Calculated properties

gaseous Ge(CH2SiMe3)Cl3⁺, doublet, cation of: trichloro(trimethylsilylmethyl)germane; ωB97X-D3(BJ); minimum Hirshfeld spin population on any Cl atom: 0.00; maximum Hirshfeld atomic spin population for Cl: 0.01
freestanding ZrO2 membrane with (111) faces and 3 cation layers, derived from the polar oIII polymorph (Pca2_1), polar c axis, OH⁻ groups added to the positive face and H⁺ ions to the negative face, 1 of each per 46 Å² surface cell; r2SCAN+rVV10 (remark: not checked against measurements); avg. OH–cation bond length (CN 2, negative polar face): 2.22 Å; mean atoms-in-molecules (AIM) charge of OH shared by 2 cations on the negatively poled face: -0.72 e
Ir(111), with a quarter layer of O in fcc hollows (2×2), C atom (in C6H5CoO; bonded to O and Co, and to 3 Ir of the surface) of reacted CoCp(CO)2 (split into C6H5CoO (on Ir) and CO (on Ir)), coverage 0.98 per nm²; r2SCAN ΔSCF on r2SCAN+rVV10 geometries (remark: its lab check passed, but had no case like this; other products may be lower); Fermi-referenced C 1s XPS binding energy calibrated to a single measured peak: 285.60 eV
Ag [Fm-3m], H migration by the interstitial mechanism, no tunneling; r2SCAN+rVV10 + harmonic transition-state theory on rescaled r2SCAN geometries and vibrations (remark: the same calculation in r2SCAN missed its lab check on activation energies); log10 diffusivity (m²/s, T = 100 °C): -9.9; log10 diffusivity (m²/s, T = 400 °C): -8.4; log10 diffusivity (m²/s, T = 800 °C): -7.8; activation energy for diffusion from the Arrhenius slope at 400 °C: 0.23 eV; log₁₀ of the diffusivity prefactor in m²/s at 400 °C: -6.7
bare CoSi2(111), ending in a Si-Co-Si trilayer, Co atom (in C4CoO4; bonded to 4 C, and to Si of the surface; Co-C 1.75 to 2.02 Å, Co-surface Si 2.28 Å) of reacted Co2(CO)8 (split into 2 × C4CoO4 (on Co and Si)), coverage 0.91 per nm²; PBEsol ΔSCF on r2SCAN+rVV10 geometries (remark: its lab check passed, but had no case like this; its calibration, in a metal, may not carry over; other products may be lower; less sure for a transition metal in a compound); Fermi-referenced Co 2p3/2 XPS binding energy calibrated to a single measured peak: 779.70 eV
tetragonal polymorph of HfO2 (P42/nmc) with 6.25% of its cation sites taken by Al and 6.25% by Nb, no applied stress, one SQS realization with cell contents Hf28Al2Nb2O64; r2SCAN+rVV10 (remark: the tetragonal cell is distorted, and is tetragonal only on average); effective CN of O: 3.0; mean interatomic distance from O to its bonded neighbors: 2.085 Å
surface-hydroxylated m-HfO2(-111) (2.3 OH_t and 2.3 OH_br per nm²), C atom (in C3H9HfNO; bonded to 2 H, N and C) of the adsorbed product of the step (O)2Hf(NEtMe)2* + H2O → (O)2Hf(NEtMe)(OH)* + HNEtMe (earlier: Hf(NEtMe)4 binds at O-H and loses NEtMe as HNEtMe, then the grafted group loses NEtMe as HNEtMe to another O-H), coverage 0.76 × 10¹⁴ cm⁻²; r2SCAN+rVV10 (remark: the product may have lower forms); C–H bond length: 1.10 Å; C–N bond length: 1.45 Å; C–C bond length: 1.52 Å; vertical offset Δz from the highest non-H atom of the pre-adsorption surface: 3.0 Å
organosilicate glass (SiCOH) with one methyl group to three Si (modelled as Si30C10O55H30), reaction Si-O + H2 → Si-H + H-O of one molecule with one Si-O bond, at one 1.61 Å bond picked as typical, with the attacked Si bonded to 4 O, and the leaving O to 2 Si at an angle of 142° to the bond; r2SCAN on r2SCAN+rVV10 geometries (remark: barely checked against measurements; the glass is a bond-switching model; probably about 0.2 eV too low, to judge by coupled cluster on molecules); E(TS) − E(free molecule) − E(empty glass): 2.69 eV; activation barrier ΔE‡ referenced to the molecule's most stable precursor state at the bond: 2.72 eV
a-InGaZnO4, O atom (neighbours Ga at 1.84 Å (which has 5 O), In at 2.09 Å (5 O), In at 2.13 Å (6 O); 2.51 Å from the defect) at interstitial H (charge -1; as H on metal; nearest metals Ga at 1.8 Å, In at 2.0 Å, Ga at 2.9 Å, In at 2.9 Å and In at 3.0 Å); HSE06 on r2SCAN geometries (remark: such values missed their lab check; a learned potential made the glass; usually not the lowest form at this charge); ¹⁷O C_Q: 3.24 MHz; asymmetry parameter η of the electric field gradient tensor: 0.78
the reaction Al(CH3CH(CH2)CH3)3Br* → Al(CH3CH(CH2)CH3)2Br* + CH3CH(CH2)CH3* on Al-terminated Al3Ta(110); optB88-vdW//rev-vdW-DF2 (remark: this method puts whole depositions too far uphill); energy change of the surface reaction, each species adsorbed on its own: -0.39 eV
Si(100)-(2×1):H,OH with one of each on every dimer and all OH along the same edge of the row, surface Si atom (bonded to O and 2 Si, and to O of the adsorbate; 1.5 Å below the adsorbate-free surface's top heavy atom) beside reacted CO2 (inserted into a surface Si-Si bond), coverage 0.85 × 10¹⁴ cm⁻²; r2SCAN on r2SCAN+rVV10 geometries (remark: other products may be lower); ground-state Bader charge of Si: 1.54 e; Si Bader charge (core-hole state, incl. hole charge): 0.83 e
cubic NiAl intermetallic [No. 221], substitutional Ga on the Ni sublattice at an anti-phase boundary on (110), displacement vector 1/2[1-11], after lateral displacement from the ideal structure; r²SCAN; d_NN(Ga), site closest to fault plane: 2.484 Å; gallium Bader net charge away from the fault (bulk-like site): -1.26 e; d_NN(Ga) far from the fault: 2.576 Å; relaxation volume at a bulk-like site far from the fault plane: 6.3 Å^3